Computed values

formula  space group  theory  remark  Debye temperature from elastic constants [K]
Ba2Cu2O3  C2/m, #12  PBEsol  -  226.8
ZrTiCo2Ni12  I4/mmm  EAM (force field)  -  412.4
ordered InTe0.75S0.25  Pm, #6  PET-MAD-S 1.6+D3(BJ) (machine-learned potential)  doubtful: it relaxed to a cell whose proportions differ from the given one's by over 8%  181.6
AgCuAlInTe4  I-4  PET-OMat-S (machine-learned potential)  -  185.3
Cu2SiS3  Imm2  PBEsol  -  392.4
Mg5SSe4  I-4  PBEsol  -  257.2
PtSnS  Pca21  PBEsol  -  320.7
Sr4Al5Ga  Amm2  r²SCAN  -  307.9